[r²SCAN+rVV10] polar orthorhombic (Pca21) ZrO2 with Be on 3.12% of the cation sites and compensating vacancies on 1.56% of the O sites, (111) film at +2% biaxial strain, one quasi-random Zr31BeO63 cell: mean polar displacement of the anions from their fluorite sites = 0.222 Å
[r²SCAN+rVV10] Pca2₁ Hf0.5Zr0.5O2 with 6.25% Sr on cation sites, compensated by vacancies on 3.12% of O sites, (001) film at 0% biaxial strain, one quasi-random Hf15Zr15Sr2O62 cell: mean polar displacement of the anions from their fluorite sites = 0.276 Å